Ir2Ni4Sn2C (P4/mmm, tetragonal) / SCAN+rVV10 / density of states within about 0.2 eV of the Fermi energy 0.613 states/eV per atom
Pd2In3 (P-3m1, trigonal), -3% biaxial strain in the (10-10) plane / vdW-DF3-opt2 / density of states within about 0.2 eV of the Fermi energy 0.296 states/eV per atom
ZrCoGe2 (P4/nmm, tetragonal) / DFT (PBEsol) / density of states within about 0.2 eV of the Fermi energy 0.556 states/eV per atom
Mn4SiC2As (P-6m2, hexagonal) / HSEsol (remark: not the ground state) / density of states within about 0.2 eV of the Fermi energy 0.372 states/eV per atom / spin polarisation in the vicinity of the Fermi level -3.19 % / max. atomic spin moment m_s 3.276 μB
V3Mo2Cr4 (P-3m1, trigonal), at 20 GPa / DFT-LDA / density of states within about 0.2 eV of the Fermi energy 0.558 states/eV per atom
Zr2CdAl (P4/mmm), on the lattice of Zr2ZnAl / hybrid DFT (HSE06) / density of states within about 0.2 eV of the Fermi energy 0.598 states/eV per atom / average Fermi velocity 5.060 10⁵ m/s
Ca2Ti2As2OCl2 (I4/mmm, tetragonal) / DFT (r2SCAN) / density of states within about 0.2 eV of the Fermi energy 0.247 states/eV per atom / spin polarisation in the vicinity of the Fermi level 50.85 % / max. atomic spin moment m_s 0.588 μB
VCo3 (I4/mmm, tetragonal) / DFT (PBEsol) / density of states within about 0.2 eV of the Fermi energy 1.159 states/eV per atom / average Fermi velocity 2.334 10⁵ m/s / spin polarisation in the vicinity of the Fermi level -20.54 % / max. atomic spin moment m_s 0.931 μB
CeNi2Al3 (P6/mmm, hexagonal) / hybrid DFT (HSE06) / density of states within about 0.2 eV of the Fermi energy 0.447 states/eV per atom
Cr5Mo2 (I4/mmm, tetragonal) / DFT (PBEsol) / density of states within about 0.2 eV of the Fermi energy 0.772 states/eV per atom
SbTeSe3 (P21/m, monoclinic), at 6 GPa / OFR2 / density of states within about 0.2 eV of the Fermi energy 0.179 states/eV per atom
NbTi2O6 (P-31m, trigonal) / PBEsol+SOC / density of states within about 0.2 eV of the Fermi energy 0.676 states/eV per atom / max. atomic spin moment m_s 0.150 μB / max. abs. orbital moment on a single atom 0.016 μB
TaIr2Al3 (P4/mmm, tetragonal) / DFT (r2SCAN) / density of states within about 0.2 eV of the Fermi energy 0.184 states/eV per atom
Sb2GaP3 (Immm) / SCAN / density of states within about 0.2 eV of the Fermi energy 0.390 states/eV per atom
TiTa2NiSi4 (Pmm2, orthorhombic) / DFT (PBEsol) / density of states within about 0.2 eV of the Fermi energy 0.655 states/eV per atom / Voigt–Reuss–Hill shear modulus 55.23 GPa / E_Hill 148.9 GPa / Poisson's ratio from the Hill-averaged bulk and shear moduli 0.348 / longitudinal wave velocity of the polycrystalline aggregate 5.301 km/s / v_t (polycrystal) 2.557 km/s
SrP (P63/mmc, hexagonal), started as NiAs type / DFT (PBEsol) / density of states within about 0.2 eV of the Fermi energy 1.068 states/eV per atom / average Fermi velocity 3.262 10⁵ m/s / E − E(C2/m) 272.8 meV atom⁻¹